Computed values

According to PBEsol+U, 2H-CuAlO$_{2}$ (10-10) (P6$_{3}$/mmc) (9.9 Å thin film) has an IP of 5.20 eV.
At the LDA level, the Sb$_{Sn}$ defect (site 2 of 3) in trigonal Sn$_{5}$Te$_{7}$ (P-3m1) (1/15 substitution) (remark: doubtful: it includes the strain energy of another functional's geometry) shows an energy of substitution of 0.25 eV.
At the HSE06+D3 level, a two-dimensional structure of monoclinic In$_{2}$Ga$_{6}$Se$_{7}$S (Cm) (1-layer) shows a CBM depth below vacuum of 3.61 eV.
At the HLE17 level, the neutral In$_{Ge}$ defect in rhombohedral CdIn$_{2}$GeO$_{6}$ (R3) (cell size N$_{atoms}$ = 40) shows a M$_{tot}$ per cell of 0.999 μ_B and a maximum local spin moment of 0.100 μ_B.
According to r2SCAN, orthorhombic NbRuP (Pnma) has a density of states within about 0.4 eV of the Fermi energy of 0.368 states/eV per atom.
According to HISS, a two-dimensional structure of SnTiO$_{3}$ has a calculated largest E$_{g}$ near the Fermi energy of 3.740 eV and a calculated electronic gap between occupied and empty levels of 3.740 eV.
At the PET-OMat-S+D3(BJ) (machine-learned potential) level, aluminum replacing thallium (AlTl) in Ag1 Cl6 Li2 Tl1 (R3, rhombohedral) (substituted fraction x = 1/4) shows an energy of substitution of -3.19 eV.
According to PBEsol, Zr substituting for Hf in Hf2AlGe4 (P-4m2) (1 in 8) has a density of states within about 0.4 eV of the Fermi energy of 0.258 states/eV per atom.